## Li4C2PN3 (space group Amm2)
PBEsol results
mixing enthalpy with respect to I4/mmm Li₂CN₂ and I4/mmm Li₂CP₂: 52.01 meV atom⁻¹